Simulation summary

Q: What does optB88-vdW give for monoclinic VWS4 (space group C2/m)?
A: The density of states within about 0.4 eV of the Fermi energy is 0.449 states/eV per atom.

Task: estimate the PET-MAD-S 1.6 (machine-learned potential) result for tetragonal ZnInCdPt (space group P4mm).
Answer: volume per atom 17.9 Å^3/atom

Task: estimate the revPBE+D3(BJ) result for a (10-10) slab of hexagonal In (space group P63/mmc) (thickness t = 5.8 Å).
Answer: surface energy γ 0.64 J m⁻²
When In (I4/mmm) is measured, the mean surface energy is 0.6 J/m².

Task: estimate the PBE result for tetragonal ordered ZnTe0.5S0.5 (space group P-4m2).
Answer: ω_max(Γ) of the simulation cell 253.8 cm^-1 and mixing enthalpy with respect to F-43m ZnTe and F-43m ZnS 62.86 meV atom⁻¹